Simulation summary

crystal; space group; theory; remark; calculated E_g (incl. any SOC shift) − STH level depth [eV]
In₂TeSe₄; No. 87; derived from HSE06, and from the study of self-trapping (r²SCAN+rVV10, with the carrier's self-interaction removed), with any spin-orbit correction; -; 1.39
trithiazyl trifluoride (N₃S₃F₃); No. 148; derived from HSE06, and from the study of self-trapping (r²SCAN+rVV10, with the carrier's self-interaction removed), with any spin-orbit correction; -; 4.17
CdZnNH₂F₃; No. 4; derived from HSE06, and from the study of self-trapping (r²SCAN, with the carrier's self-interaction removed), with any spin-orbit correction; -; 2.15
TlDy₁₅O₂₅; No. 1; derived from HSE06, and from the study of self-trapping (r²SCAN, with the carrier's self-interaction removed), with any spin-orbit correction; 4f levels left out; 1.44
VAlSi₇O₁₈; No. 1; derived from HSE06, and from the study of self-trapping (r²SCAN+rVV10, with the carrier's self-interaction removed), with any spin-orbit correction; -; 2.89
GaCuCl₄; No. 82; derived from HSE06, and from the study of self-trapping (r²SCAN, with the carrier's self-interaction removed), with any spin-orbit correction; -; 3.07
K₂N₂O₅; No. 31; derived from HSE06, and from the study of self-trapping (r²SCAN, with the carrier's self-interaction removed), with any spin-orbit correction; -; 1.14
BaCN2; I4/mcm; derived from HSE06, and from the study of self-trapping (r²SCAN, with the carrier's self-interaction removed), with any spin-orbit correction; -; 2.96